DFT results

At the r2SCAN meta-GGA level, monoclinic Y2Co2AlSn3 (Cm) shows a DOS at the Fermi level of 0.29 per eV per atom. At the r2SCAN meta-GGA level, triclinic Fe2RhIr6 (P-1) shows a main component V_zz of the EFG tensor at Fe of -0.59 ×10²¹ V/m², a Fe-site field-gradient asymmetry parameter of 0.86, a main component V_zz of the EFG tensor at Rh of -3.17 ×10²¹ V/m² and a Rh-site field-gradient asymmetry parameter of 0.37.